Compound, Case, Theory, Remark, Result
"Si(100)-(2×1) with every dimer capped by one OH and one H, the OH groups aligned on one side of the row", "I atom (bonded to Hf; one of 4 alike) of intact adsorbed HfI4, 0.85 nm⁻² coverage", r²SCAN ΔSCF on r²SCAN+rVV10 geometries, not checked against measurements, I 3d5/2 CLS vs. Hf-bonded I in gas-phase HfI4 -2.22 eV; initial-state I 3d5/2 chemical shift referenced to Hf-bonded I in the free HfI4 molecule -1.10 eV; final-state contribution to the I 3d5/2 core-level shift relative to I bonded to Hf in gas-phase HfI4 -1.12 eV
Ir(111) with a quarter monolayer of O adsorbed at fcc hollows in a (2×2) pattern, "I atom (bonded to Hf) of intact adsorbed HfI4, 0.98 nm⁻² coverage", RPBE ΔSCF on r²SCAN+rVV10 geometries, "not checked against measurements; partly dissociated, with a bond stretched by over 18%; at best metastable, as a reacted form is lower; a bond of the surface opens", ΔE_B(I 3d5/2) relative to Hf-bonded I in HfI4 gas with the surface's pre-adsorption work function added -1.94 eV